MgZnSnO4 [Imma] | SevenNet-0 (machine-learned potential) | K0: 134 GPa
Mg₂Pt₄Pd₂B [#139] | DFT (PBEsol) | K0: 192 GPa
Nb₂Ru [#69] | HSE06 hybrid DFT | K0: 239 GPa
Mo3Co5 [Cmmm] | DFT (PBEsol) | K0: 284 GPa
Mo₄Ni₃ [#191] | DFT (PBEsol) | K0: 271 GPa
MgHgS₂ [#31] | PET-OMAD-S (machine-learned potential) | K0: 57 GPa
Sc₄SnBiN₂ [#187] | DFT (PBEsol) | K0: 112 GPa
WRu₂Ni₂ [#42] | MACE-MPA-0 (machine-learned potential) | K0: 258 GPa
ScIn₂N₃ [#71] | PET-MAD-S 1.6 (machine-learned potential) | K0: 186 GPa
Sn₂Ge₃SeTe₄ [#160] | MACE-MPA-0 (machine-learned potential) | K0: 28 GPa
Hf₂RuRh [#123] | DFT (PBEsol) | K0: 204 GPa
Sc₄HfTiO₁₀ [#38] | SevenNet-l3i5+D3(BJ) (machine-learned potential) | K0: 166 GPa
YSc₂WHf₃N₈ [#12] | MACE-MPA-0 (machine-learned potential) | K0: 205 GPa
Mn2TiS4 [C2/m] | SevenNet-l3i5 (machine-learned potential) | K0: 67 GPa
TiW₄Si₁₀ [#139] | PET-OMat-S (machine-learned potential) | K0: 194 GPa
LaScAl₂ [#123] | PET-OMat-S (machine-learned potential) | K0: 61 GPa
SrMgPdAg [R3m] | SevenNet-l3i5 (machine-learned potential) | K0: 35 GPa
NbMo3Co4Si4 [Pm] | PET-OMat-S (machine-learned potential) | K0: 227 GPa
LiZnCdGaSe4 [I-4] | r2SCAN meta-GGA | K0: 48 GPa
Pt₂CuAl [#47] | PET-OMAD-S (machine-learned potential) | K0: 202 GPa
Fe₅Ag₃PtNi [#25] | EAM (force field) | K0: 133 GPa
V6TeSe [Pm-3] | WC | K0: 186 GPa
WFePt₂ [#123] | DFT (PBEsol) | K0: 267 GPa
W2Sn2Te3S5 [P1] | rVV10 (remark: doubtful: the cells may differ in a second way, such as a distortion that only some of them made, so their differences needn't come from the stated change) | K0: 27 GPa
La₂CuNiRu₂Ge₄ [#21] | SevenNet-0 (machine-learned potential) | K0: 106 GPa
Sc₄SnSe₂S [#74] | PET-MAD-S 1.6 (machine-learned potential) | K0: 71 GPa
Pt₄Cu [#87] | r2SCAN meta-GGA | K0: 249 GPa
Y4PdAg2Ga [R-3m] | DFT (PBEsol) | K0: 81 GPa
KBaHgSb [#216] | PET-OMat-S (machine-learned potential) | K0: 21 GPa
TiRh₈ [#139] | DFT (PBEsol) | K0: 276 GPa
Sr₆SeTe₅ [#12] | PET-MAD-S 1.6+D3(BJ) (machine-learned potential) | K0: 38 GPa
Mg4ZnSe5 [R3m] | DFT (PBEsol) | K0: 51 GPa